DFT results

## an O vacancy near the interface of amorphous SiO2 on amorphous InGaZnO4, 0.8 Å into the amorphous InGaZnO4 from interface 1
hybrid DFT (HSE06) results
remark: one site in one model; one charge is only metastable; a lower structure may be missing; this method missed its lab check
E(+2/+1) − EV, with EV of amorphous InGaZnO4: 3.78 eV

## O vacancy in the vicinity of the a-InGaZnO4/a-Al2O3 interface, at a depth of 0.4 Å in amorphous Al2O3 from interface 2
DFT (r2SCAN) results
remark: one site in one model; one charge is only metastable; the same calculation in HSE06 missed its lab check
E(+1/0) − EV, with EV of amorphous InGaZnO4: 1.67 eV